According to HSE12, a 2D sheet of Hf$_2$S$_8$SnZr (No. 12) (3 monolayers) has an ionization potential (IP) of 7.4 eV.
According to r2SCAN, HfNZr$_2$ (No. 12) has a unit-cell edge length a of 5.504 Å, a unit cell dimension b of 9.877 Å, a unit-cell parameter c of 3.352 Å, a calculated density of 8.611 g cm⁻³, a mean distance to the closest neighbouring atom of 2.228 Å and an average distance between Hf and its 2 nearest neighbours of 2.184 Å.
According to vdW-DF-cx, the (001) surface plane of Ba$_2$O$_4$V (No. 139) (slab thickness = 6.6 Å) has a theoretical energy band gap of 0.0 eV.
According to HSE06, Ge substituting for N (next to 3 Ga and 1 Sc) in ScIn2Ga3N6 (P3m1) (1 in 24) (remark: doubtful) has a total spin moment per cell of 0.000 Bohr magnetons and a largest atomic spin magnetic moment of 0.000 Bohr magnetons.
At the PBEsol level, a 2D sheet of PtS$_6$Sn$_2$ shows an ionization potential (IP) of 6.3 eV.
At the SevenNet-l3i5 (machine-learned potential) level, Al$_5$N$_2$PSb$_2$ (No. 44) shows a formation enthalpy of -0.4 eV atom⁻¹.
At the HSE06 level, Nb substituting for Ta (10-fold site) in Ta2Ni3 (P4/nmm) (1 in 16) shows a density of electronic states g(E) within roughly 0.4 eV on either side of the Fermi level of 0.333 states/eV per atom.
According to r2SCAN+D4, the neutral copper vacancy (10-fold site) in CaCuO$_2$ (No. 65) (32-atom host supercell) has a density of electronic states g(E) within roughly 0.4 eV on either side of the Fermi level of 0.268 states/eV per atom.